Computed values

## barium hexafluoroplumbate (BaPbF6) [R-3, no. 148]
PBEsol results
G_Hill: 20.86 GPa
E_Hill: 52.67 GPa
elastic constant C11: 67.19 GPa
elastic constant C12: 21.07 GPa
elastic constant C13: 14.00 GPa

## CaHfF6 [Fm-3m, no. 225]
PBEsol results
G_Hill: 24.40 GPa
E_Hill: 64.70 GPa
elastic constant C11: 162.5 GPa
elastic constant C12: 11.69 GPa
elastic constant C44: 8.67 GPa

## ZrVW4 [F-43m, no. 216]
PET-OMAD-S (machine-learned potential) results
G_Hill: 84.75 GPa
E_Hill: 225.8 GPa
elastic constant C11: 316.0 GPa
elastic constant C12: 177.7 GPa
elastic constant C44: 97.12 GPa
νH: 0.332

## HfAg5 [P4/mmm]
PET-OMat-S (machine-learned potential) results
G_Hill: 22.18 GPa
E_Hill: 61.48 GPa
elastic constant C11: 104.0 GPa
elastic constant C12: 79.56 GPa
elastic constant C13: 83.52 GPa
elastic constant C33: 105.2 GPa

## Hf2N2Se [P63/mmc, no. 194]
PET-OMat-S (machine-learned potential) results
G_Hill: 75.61 GPa
E_Hill: 196.4 GPa
elastic constant C11: 270.9 GPa
elastic constant C12: 141.2 GPa
elastic constant C13: 96.56 GPa
elastic constant C33: 260.6 GPa

## RaGa2H6 [R3m]
PET-MAD-S 1.6 (machine-learned potential) results
G_Hill: 7.47 GPa
E_Hill: 19.40 GPa
elastic constant C11: 33.82 GPa
elastic constant C12: 24.42 GPa
elastic constant C13: -0.87 GPa
elastic constant C33: 34.99 GPa

## AlGa2BSb3As [Pm, no. 6]
SevenNet-l3i5 (machine-learned potential) results
G_Hill: 20.71 GPa
E_Hill: 54.68 GPa
maximum phonon frequency at Γ (simulation cell): 545.9 cm^-1
mixing enthalpy with respect to Pm AlB3Sb3As and Pm AlGa3Sb3As: 37.24 meV/atom
νH: 0.320
empirically predicted hardness HV: 3.127 GPa

## ordered Sc0.25In0.25Al0.5N [R3m, no. 160]
GAM results
G_Hill: 103.9 GPa
E_Hill: 264.5 GPa
elastic constant C11: 361.8 GPa
elastic constant C12: 136.3 GPa
elastic constant C13: 78.85 GPa